{"compound": "HfBCl", "space_group": "P-3m1", "method": "DFT (r2SCAN)", "ρph(300 K) along the best-conducting direction (r2SCAN) [μΩ cm]": 21.05, "ratio of the largest to the smallest principal resistivity calculated with r2SCAN": 123.31, "r2SCAN electron-phonon resistivity at 77 K in the Ziman approximation [μΩ cm]": 4.05, "temperature coefficient of resistivity (TCR) due to electron-phonon scattering at room temperature [% per K]": 0.42, "Drude mean free time of electrons at room temperature from the r2SCAN functional [fs]": 12.9, "intraband plasma energy at the r2SCAN level [eV]": 3.48}
{"compound": "La3MgN", "space_group": "Pm-3m, no. 221", "method": "DFT (r2SCAN)", "ρph(300 K) along the best-conducting direction (r2SCAN) [μΩ cm]": 43.79, "ratio of the largest to the smallest principal resistivity calculated with r2SCAN": 1, "r2SCAN electron-phonon resistivity at 77 K in the Ziman approximation [μΩ cm]": 8.79, "r2SCAN phonon-limited TCR at room temperature [% per K]": 0.35, "Drude mean free time of electrons at room temperature from the r2SCAN functional [fs]": 6.6, "intraband plasma energy at the r2SCAN level [eV]": 4.10}
{"compound": "RbY2H6", "space_group": "I4/mmm, no. 139", "method": "DFT (r2SCAN)", "ρph(300 K) along the best-conducting direction (r2SCAN) [μΩ cm]": 35.19, "ratio of the largest to the smallest principal resistivity calculated with r2SCAN": 1.52, "r2SCAN electron-phonon resistivity at 77 K in the Ziman approximation [μΩ cm]": 5.85, "r2SCAN phonon-limited TCR at room temperature [% per K]": 0.441, "Drude mean free time of electrons at room temperature from the r2SCAN functional [fs]": 14.1, "intraband plasma energy at the r2SCAN level [eV]": 2.96}
{"compound": "Ti2ReIr", "space_group": "Fm-3m, no. 225", "method": "DFT (r2SCAN)", "ρph(300 K) along the best-conducting direction (r2SCAN) [μΩ cm]": 7.10, "ratio of the largest to the smallest principal resistivity calculated with r2SCAN": 1, "r2SCAN electron-phonon resistivity at 77 K in the Ziman approximation [μΩ cm]": 0.71, "r2SCAN phonon-limited TCR at room temperature [% per K]": 0.40, "electron momentum relaxation time at room temperature (Drude model) [fs]": 58.5, "intraband plasma energy at the r2SCAN level [eV]": 3.43}